Compound  Case  Method  Remark  Work function Φ [eV]
NbOS  sheet, two layers, turned 180°, O over Nb  PBE+D3(BJ)  doubtful  5.98
tantalum disulphide  2D form  LDA  -  5.30
SnSeTe  2D form  PBE+D3(BJ)  doubtful  5.29
niobium(IV) sulfide  2D form, parallel bilayer, S-on-S stacking  rev-vdW-DF2  -  6.29
CoO2  sheet, two layers, parallel, O over Co  r2SCAN+D3(BJ)  -  8.09
FeBr2  sheet, two layers, parallel, Br over Fe  rev-vdW-DF2  -  5.42
HfSTe  2D form  optB86b-vdW  -  4.86
indium sesquitelluride  2D form, parallel bilayer, Te-on-Te stacking  LDA  -  5.50
carbon  2D form, parallel bilayer, C-on-C stacking  LDA  doubtful  4.50
MoSTe  sheet, two layers, parallel, Te over S  r2SCAN+rVV10  doubtful  6.04
GeSe2  sheet, two layers, turned 180°, Se over Se  LDA  -  5.80
ZrSeTe  2D form, two monolayers stacked with a 180° twist, selenium above zirconium  PBEsol  doubtful  4.98
titanium(IV) selenide  2D form, 2L, θ = 0°, Se aligned over a deeper Se atom  optB88-vdW  -  5.68
HfSeTe  2D form, bilayer, 180° twist, Te on top of Te  PBE  doubtful  4.82
vanadium(IV) sulfide  2D form, bilayer, 180° twist, S on top of S  PBEsol  -  6.09
Cd2PCl  sheet, two layers, turned 180°, Cd over Cd  PBE+D3  doubtful  4.57
titanium(IV) telluride  2D form  rSCAN  -  4.91
InPN2  sheet, two layers, turned 180°, N over a hollow  PBE+D3(BJ)  doubtful  4.16
NbSSe  2D form  rSCAN  doubtful  6.02
tin ditelluride  2D form, parallel bilayer, Te-on-Te stacking  PBE+D3  -  4.79
GaCBr  2D form, two monolayers stacked with a 180° twist, bromine above gallium  PBE+D3(BJ)  -  5.50
vanadium(IV) telluride  2D form, two monolayers stacked with a 180° twist, tellurium above deeper-lying tellurium  PBE+D3(BJ)  -  4.55
Cr$_2$S$_2$Se  2D form  PBE+D3(BJ)  doubtful: the cells may be in different spin or electronic states, so their differences needn't come from the stated change  5.07
PtTe  sheet, two layers, turned 180°, Te over Te  WC  -  4.61